Simulation summary

- Mo3Ag (space group Cmmm): vdW-DF3-opt1 energy of formation 0.23 eV per atom